Simulation summary

Formula; System; Functional; Remark; Activation barrier from the adsorbed state [eV]; Transition-state energy relative to the separated reactants [eV]
clean TiN (100) facet; reaction LaCp3 → La(C5H5)2* + C5H5* (LaCp3 = tris(cyclopentadienyl)lanthanum), 1.16 nm² surface unit cell; rev-vdW-DF2//r2SCAN+rVV10; "r2SCAN+rVV10 missed its lab check on barriers; crowded by its periodic images; the path was followed in a higher electronic state"; 0.48; -0.53